formula & space group & functional & formation energy per atom [eV atom⁻¹] \\
\hline
Lu2IrNi3 & R-3m & vdW-DF-cx & -0.64 \\
SrRh2As2 & I4/mmm & OFR2 & -0.82 \\
WV2TaC4 & Pmm2 & SOGGA & -0.38 \\
Pb$_2$SrK$_2$Se$_4$ & C2/m & r²SCAN+rVV10 & -1.22 \\
Al$_5$Rh$_4$Ru & P4/mmm & r²SCAN+rVV10 & -1.09 \\
SnGa$_2$ZnN$_4$ & Pmm2 & r²SCAN & -0.30 \\
NaK$_3$CsH$_5$ & Cm & PBEsol & -0.18 \\
Cd$_3$MgTe$_4$ & I-42m & OFR2 & -0.59 \\